According to r2SCAN, Pt2Mo-type Ni$_2$Mo (space group Immm, no. 71) (-4.5% (001) biaxial strain, out-of-plane dimension fixed) has an average nearest-neighbor distance ⟨d$_{NN}$⟩ of 2.457 Å, a d$_{min}$(Mo–first shell) of 2.480 Å and a d$_{max}$ from Mo to its first coordination shell of 2.508 Å.

At the PBEsol level, BaLaTeS (space group C2/m) shows a formation enthalpy of -1.88 eV atom⁻¹.

According to r2SCAN, La$_6$N$_4$TeS (space group C2/m, no. 12) (remark: without LO-TO splitting) has a highest-frequency Γ mode without LO–TO splitting of 368 1/cm.

According to MS0, MgCO$_3$ (space group P321, no. 150) (uniaxial strain ∥ [0001]: +1%) has a calculated E$_g$ (direct) of 5.984 eV.

According to GFN1-xTB (tight binding), Al$_3$GaP$_3$Sb (space group Amm2, no. 38) has a Hill-averaged shear modulus G$_H$ of 32.23 GPa, an E$_{Hill}$ of 83.98 GPa, a max. Γ phonon freq. (computed cell) of 410.6 1/cm, a Poisson's ratio (Voigt–Reuss–Hill average) of 0.303, a hardness (Vickers, empirical estimate) of 4.867 GPa and a longitudinal wave velocity of the polycrystalline aggregate of 5.804 km s⁻¹.

At the DD-PBE0 level, CuCsSe (space group Cmcm, no. 63) shows a calculated E$_g$ of 3.45 eV.

According to r2SCAN+D3(BJ), PbHgBr2I2 (space group C2/m) (remark: doubtful) has a m$_e$* of 0.30 m_e.

According to HSE06, Ba2MgTe2Cl2 (space group I4/mmm) has a calculated E$_g$ of 2.18 eV.